DFT results

| Compound | Space group | Case | Theory | Remark | Result |
|---|---|---|---|---|---|
| Ga4Al4N7As | Pm | at 4.5 GPa | r²SCAN | - | N(E) within ~0.4 eV of EF 0.048 states/eV per atom |
| ordered WGe0.2Si1.8 | Fmm2 | - | rev-vdW-DF2 | doubtful: the average over energy may be far from the value at the Fermi level itself, and can even change the other way | N(E) within ~0.4 eV of EF 0.156 states/eV per atom |
| Sn6As3I2Cl | C2/m | at 1 GPa | GGA-PBE | - | N(E) within ~0.4 eV of EF 0.149 states/eV per atom |
| ordered MnGa0.5Al0.5 | Pmmm | opposite spins on successive (001) layers | r²SCAN | - | N(E) within ~0.4 eV of EF 0.661 states/eV per atom; highest spin magnetic moment among all atomic sites 3.108 μB |
| Re2MoO9 | P4/mmm | - | RPBE | - | N(E) within ~0.4 eV of EF 0.176 states/eV per atom |
| LaFe4Sb12 | Im-3 | - | r²SCAN | doubtful | N(E) within ~0.4 eV of EF 0.276 states/eV per atom; spin polarisation in the vicinity of the Fermi level -74.13 % |
| Ge2SbGaTe5 | P3m1 | P3m1-type order, 40% pairs of dissimilar atoms | GGA-PBE | - | N(E) within ~0.4 eV of EF 0.342 states/eV per atom |
| Sn2GePb5 | P3m1 | uniaxial [0001] strain of +1.5%, laterally clamped | r²SCAN | - | N(E) within ~0.4 eV of EF 0.258 states/eV per atom |
| PdAuCu2Sn2 | Cmcm | - | GGA-PBE | doubtful | N(E) within ~0.4 eV of EF 0.335 states/eV per atom |
| WTiO4 | P21/c | uniaxial [100] strain of +2%, laterally clamped | GGA-PBEsol | - | N(E) within ~0.4 eV of EF 0.561 states/eV per atom |
| alpha-MoGe2 | - | under uniaxial strain of +2% in the [001] direction | r²SCAN | - | N(E) within ~0.4 eV of EF 0.132 states/eV per atom; total energy per atom referenced to zero strain 5.996 meV atom⁻¹; uniaxial stress (+ tensile, − compressive) 6.163 GPa |
| Mg14SnSb | Amm2 | -2.4% biaxial strain in the (001) plane | MS2 | - | N(E) within ~0.4 eV of EF 0.422 states/eV per atom |